α-alumina, substitutional P on the O site (P_{O}), charge +1 by r2SCAN (remark: such values missed their lab check) → initial-state O 1s binding-energy shift from the perfect crystal (one atom 1.8 Å from the defect's centre) 2.11 eV, initial-state O 1s binding-energy shift from the perfect crystal (one atom 2.6 Å from the defect's centre) 0.22 eV, initial-state O 1s binding-energy shift from the perfect crystal (one atom 2.7 Å from the defect's centre, the 3rd highest in value of 3 sorts there) -0.03 eV, initial-state O 1s binding-energy shift from the perfect crystal (one atom 2.7 Å from the defect's centre, the 2nd highest in value of 3 sorts there) 0.23 eV, initial-state O 1s binding-energy shift from the perfect crystal (one atom 2.7 Å from the defect's centre, the highest in value of 3 sorts there) 0.33 eV, initial-state O 1s binding-energy shift from the perfect crystal (one atom 2.8 Å from the defect's centre) 0.18 eV
α-quartz silica, S-vacancy pair (S_{O}–V_{O}), charge 0 by r2SCAN (remark: such values missed their lab check) → initial-state O 1s binding-energy shift from the perfect crystal (one atom 2.5 Å from the defect's centre) 0.03 eV, initial-state O 1s binding-energy shift from the perfect crystal (one atom 2.6 Å from the defect's centre) 0.02 eV, initial-state O 1s binding-energy shift from the perfect crystal (one atom 3.1 Å from the defect's centre, the lower in value of 2 sorts there) -0.02 eV, initial-state O 1s binding-energy shift from the perfect crystal (one atom 3.1 Å from the defect's centre, the higher in value of 2 sorts there) 0.10 eV, initial-state O 1s binding-energy shift from the perfect crystal (one atom 3.2 Å from the defect's centre, the lower in value of 2 sorts there) -0.09 eV, initial-state O 1s binding-energy shift from the perfect crystal (one atom 3.2 Å from the defect's centre, the higher in value of 2 sorts there) 0.01 eV
monoclinic hafnium oxide in P21/c, #14, F-Sn pair (F_{O}–Sn_{Hf}), charge +1, on the O site with 3 Hf at 2.04 to 2.14 Å by r2SCAN (remark: such values missed their lab check) → initial-state O 1s binding-energy shift from the perfect crystal (mean over 2 atoms 2.0 Å from the defect's centre) 0.51 eV, initial-state O 1s binding-energy shift from the perfect crystal (one atom 2.1 Å from the defect's centre) 0.39 eV, initial-state O 1s binding-energy shift from the perfect crystal (one atom 2.4 Å from the defect's centre) 0.36 eV, initial-state O 1s binding-energy shift from the perfect crystal (one atom 3.1 Å from the defect's centre, the lower in value of 2 sorts there) 0.14 eV, initial-state O 1s binding-energy shift from the perfect crystal (one atom 3.1 Å from the defect's centre, the higher in value of 2 sorts there) 0.24 eV, initial-state O 1s binding-energy shift from the perfect crystal (one atom 3.2 Å from the defect's centre, the lower in value of 2 sorts there) 0.21 eV
beta-Ga2O3 in C2/m, C on O's site next to Ge on Ga's site, charge +1, on the O site with 3 Ga at 1.84 to 1.94 Å and the Ga site with 4 O at 1.84 to 1.87 Å by r2SCAN (remark: such values missed their lab check) → initial-state O 1s binding-energy shift from the perfect crystal (one atom 3.1 Å from the defect's centre) 0.24 eV, initial-state O 1s binding-energy shift from the perfect crystal (one atom 3.7 Å from the defect's centre) 0.10 eV, initial-state O 1s binding-energy shift from the perfect crystal (one atom 4.1 Å from the defect's centre) 0.58 eV
ordered Hf0.5Zr0.5O2 in Pc, #7, F-vacancy pair (F_{O}–V_{Zr}), polar orthorhombic phase, Hf and Zr in alternate (001) planes, charge -1, on the O site with 2 Hf at 2.04 to 2.13 Å and 1 Zr at 2.17 Å by r2SCAN (remark: such values missed their lab check) → initial-state O 1s binding-energy shift from the perfect crystal (one atom 2.1 Å from the defect's centre) 1.08 eV, initial-state O 1s binding-energy shift from the perfect crystal (one atom 2.2 Å from the defect's centre) -0.70 eV, initial-state O 1s binding-energy shift from the perfect crystal (one atom 2.4 Å from the defect's centre, the lower in value of 2 sorts there) -0.94 eV, initial-state O 1s binding-energy shift from the perfect crystal (one atom 2.4 Å from the defect's centre, the higher in value of 2 sorts there) 1.88 eV, initial-state O 1s binding-energy shift from the perfect crystal (one atom 2.7 Å from the defect's centre) 0.03 eV, initial-state O 1s binding-energy shift from the perfect crystal (one atom 3.2 Å from the defect's centre) -0.07 eV
bixbyite indium oxide, substitutional S on the O site (S_{O}), charge +2 by r2SCAN (remark: such values missed their lab check) → initial-state O 1s binding-energy shift from the perfect crystal (one atom 3.5 Å from the defect's centre) 0.96 eV, initial-state O 1s binding-energy shift from the perfect crystal (one atom 3.9 Å from the defect's centre) 1.18 eV
Cu2O (cuprous oxide) in Pn-3m, #224, H at an interstitial site (H_{i}), charge +1 by r2SCAN (remark: such values missed their lab check) → initial-state O 1s binding-energy shift from the perfect crystal (one atom 1.4 Å from the defect's centre) 0.60 eV, initial-state O 1s binding-energy shift from the perfect crystal (one atom 1.7 Å from the defect's centre) 1.33 eV, initial-state O 1s binding-energy shift from the perfect crystal (one atom 3.1 Å from the defect's centre) 1.13 eV
m-zirconia, Ge-vacancy pair (Ge_{Zr}–V_{O}), charge 0, on the O site with 3 Zr at 2.05 to 2.16 Å by r2SCAN (remark: such values missed their lab check) → initial-state O 1s binding-energy shift from the perfect crystal (one atom 2.1 Å from the defect's centre) 0.22 eV, initial-state O 1s binding-energy shift from the perfect crystal (one atom 2.3 Å from the defect's centre) 0.09 eV, initial-state O 1s binding-energy shift from the perfect crystal (one atom 2.7 Å from the defect's centre) -0.38 eV, initial-state O 1s binding-energy shift from the perfect crystal (one atom 2.8 Å from the defect's centre) -0.56 eV, initial-state O 1s binding-energy shift from the perfect crystal (one atom 2.9 Å from the defect's centre) 0.15 eV, initial-state O 1s binding-energy shift from the perfect crystal (one atom 3.0 Å from the defect's centre, the lower in value of 2 sorts there) 0.12 eV
hafnon (hafnium silicate), substitutional B on the Si site (B_{Si}), charge -1 by r2SCAN (remark: such values missed their lab check) → initial-state O 1s binding-energy shift from the perfect crystal (mean over 4 atoms 1.5 Å from the defect's centre) -0.83 eV, initial-state O 1s binding-energy shift from the perfect crystal (mean over 4 atoms 3.3 Å from the defect's centre) -0.32 eV, initial-state O 1s binding-energy shift from the perfect crystal (one atom 3.5 Å from the defect's centre) -0.25 eV, initial-state O 1s binding-energy shift from the perfect crystal (mean over 2 atoms 5.0 Å from the defect's centre) -0.42 eV
InGaZnO4 in P2/m, Hf on In's site next to Li on Zn's site, Ga and Zn ordered in rows, charge 0, on the In site with 6 O at 2.17 to 2.23 Å by r2SCAN (remark: such values missed their lab check) → initial-state O 1s binding-energy shift from the perfect crystal (one atom 1.2 Å from the defect's centre) -0.47 eV, initial-state O 1s binding-energy shift from the perfect crystal (one atom 1.4 Å from the defect's centre) -0.39 eV, initial-state O 1s binding-energy shift from the perfect crystal (mean over 2 atoms 2.7 Å from the defect's centre) -0.10 eV, initial-state O 1s binding-energy shift from the perfect crystal (one atom 3.0 Å from the defect's centre, the 3rd highest in value of 3 sorts there) -0.61 eV, initial-state O 1s binding-energy shift from the perfect crystal (one atom 3.0 Å from the defect's centre, the 2nd highest in value of 3 sorts there) -0.55 eV, initial-state O 1s binding-energy shift from the perfect crystal (one atom 3.0 Å from the defect's centre, the highest in value of 3 sorts there) -0.11 eV
rutile germanium dioxide in P42/mnm, #136, As-N pair (As_{Ge}–N_{O}), charge 0 by r2SCAN (remark: such values missed their lab check) → initial-state O 1s binding-energy shift from the perfect crystal (mean over 2 atoms 2.9 Å from the defect's centre) -0.14 eV, initial-state O 1s binding-energy shift from the perfect crystal (mean over 2 atoms 3.0 Å from the defect's centre) -0.10 eV, initial-state O 1s binding-energy shift from the perfect crystal (mean over 2 atoms 3.5 Å from the defect's centre) -0.14 eV, initial-state O 1s binding-energy shift from the perfect crystal (one atom 3.6 Å from the defect's centre) -0.09 eV, initial-state Ge 2p binding-energy shift from the perfect crystal (one atom 3.6 Å from the defect's centre) 0.17 eV
α-tin monoxide, H-H pair (H_{i}–H_{i}), charge 0 by r2SCAN (remark: such values missed their lab check) → initial-state O 1s binding-energy shift from the perfect crystal (mean over 4 atoms 2.5 Å from the defect's centre) -0.07 eV, initial-state O 1s binding-energy shift from the perfect crystal (mean over 4 atoms 4.2 Å from the defect's centre) -0.03 eV